Simulation summary

Crystal & Functional & Interfacial energy γ [J/m^2] \\
\hline
Tb/GaSb(110) contact & r²SCAN & -2.58 \\
Ru on SiGe(110) & r²SCAN & 0.433 \\
HfSi on InGaP2(001) & r²SCAN & 0.631 \\
Eu on GaP(001) & r²SCAN & -2.84 \\
CaSi on InAlAs2(110) & r²SCAN & -0.797 \\
Ta/InGaP$_{2}$(001) contact & r²SCAN & 0.0694 \\
Ni$_{2}$Si/AlSb(001) contact & r²SCAN & 0.990 \\
Ta$_{2}$Si/SiGe(100) contact & r²SCAN & 1.36 \\
GdSi2 on SiGe(001) & r²SCAN & 0.601 \\
Sr/InGaP$_{2}$(110) contact & r²SCAN & -1.90 \\
Sn/CdTe(110) contact & r²SCAN & 0.403 \\
CoSi$_{2}$/Si(100) contact & r²SCAN & 1.25 \\
Mo on AlP(001) & r²SCAN & 1.51 \\
TiN/BAs(001) contact & r²SCAN & 1.51 \\
Au on Ga2AsP(001) & r²SCAN & 0.522 \\
Ag/Si(100) contact & r²SCAN & 0.939 \\
TaC/GaAs(100) contact & r²SCAN & 1.44 \\
Sn/BeTe(110) contact & r²SCAN & 0.600 \\
Cr/In$_{2}$AsP(001) contact & r²SCAN & 1.10 \\
V on Si(110) & r²SCAN & -0.0244 \\
Ti$_{5}$Ge$_{3}$/SiGe(110) contact & r²SCAN & 0.590 \\
V$_{3}$Si/Cd$_{2}$SeTe(001) contact & r²SCAN & 0.982 \\
Gd$_{3}$Si$_{5}$/BeTe(110) contact & r²SCAN & -0.0905 \\
ZrSi2 on InGaAs2(001) & r²SCAN & -0.0235 \\
TiN/CdS(0001) contact & r²SCAN & 0.489 \\
Pd$_{2}$Ge/Ge(110) contact & r²SCAN & 0.908 \\
Au/CdSe(10$\bar{1}$0) contact & r²SCAN & 0.577 \\
IrO$_{2}$/GaAs(110) contact & r²SCAN & -2.13 \\
LuSi/Ge(100) contact & r²SCAN & 0.169 \\
Be on GaP(001) & r²SCAN & 1.60 \\
ScSi/InAlP$_{2}$(001) contact & r²SCAN & -0.00832 \\
Ti/CdTe(001) contact & r²SCAN & 0.107 \\